Mobile holes (h⁺) in primitive-mixed CuAu copper zinc tin sulfide was studied in HSE06+SOC, where its thermopower S with 1e+18 carriers/cm³ at room temperature equals 556 μV K⁻¹, its thermopower S with 1e+19 carriers/cm³ at room temperature equals 361 μV K⁻¹, its thermopower S with 1e+20 carriers/cm³ at room temperature equals 184 μV K⁻¹ and its thermopower S with 1e+21 carriers/cm³ at room temperature equals 65 μV K⁻¹.

Within HSE06+SOC, electrons in the conduction band of K2 O7 Se2 in C2/c is found to have a thermopower S with 1e+18 carriers/cm³ at 900 K of -593 μV K⁻¹, a thermopower S with 1e+19 carriers/cm³ at 900 K of -396 μV K⁻¹, a thermopower S with 1e+20 carriers/cm³ at 900 K of -206 μV K⁻¹ and a thermopower S with 1e+21 carriers/cm³ at 900 K of -55 μV K⁻¹.

Al1 Ca1 Ga1 Se4 in P4/nbm (at 300 K) was studied in r²SCAN+rVV10, where its median vg of heat-carrying phonons along the direction of lowest κ equals 1.6 km s⁻¹ and its median relaxation time of heat-carrying phonons along the lowest-κ direction equals 8.1 ps.

Mobile holes (h⁺) in As3 Ba2 Cd2 in C2/m was studied in r²SCAN+SOC (remark: The undoped crystal's own electrons and holes change the coefficient by 10 μV/K or more up to 10¹⁹ per cm³ at 600 K and up to 10¹⁹ at 900 K, and the second set's often at heavier doping and lower temperature too. Those values, of which some even have their sign reversed, hang on the gap, and on giving electrons and holes the same relaxation time. r2SCAN usually makes a gap too narrow. HSE06 gives these bands a gap of 0.65 eV), where its peak thermoelectric power factor per relaxation time at room temperature equals 7.0 ×10¹⁰ W/(m K² s), its peak thermoelectric power factor per relaxation time at 600 K equals 12 ×10¹⁰ W/(m K² s) and its peak thermoelectric power factor per relaxation time at 900 K equals 15 ×10¹⁰ W/(m K² s).